Simulation summary

At the GFN1-xTB (tight binding) level, SnGe2Si5 (space group P-42m) shows a volume of 23.6 Å³ per atom.